First-principles data

* RuAlO4 [P2_1/c, No. 14], O interstitial (O(i)): r²SCAN E_bind (single O interstitial) -2.57 eV, relaxation volume Ω_rel of an interstitial oxygen atom 6.8 Å^3, net cell magnetic moment change ΔM for one added O atom 2 μB